{"formula": "Cs2MnTe2", "sg": "Ibam", "xc": "HSE06", "computed E_g [eV]": 3.16}
{"formula": "TlCdVO4 (thallium cadmium vanadium oxide)", "sg": "Cc", "xc": "PBEsol", "ΔH_f [eV/atom]": -1.71}
{"formula": "KCuMoS4 (potassium copper molybdenum sulfide)", "sg": "I-4", "xc": "r2SCAN", "volume [Å3/atom]": 25.0}
{"formula": "BaZnF4", "sg": "Cmc21", "xc": "DD-r²SCANH with spin-orbit coupling", "difference between the lowest direct and fundamental band gaps (E_dir − E_g) in DD-r2SCANH [eV]": 0.02}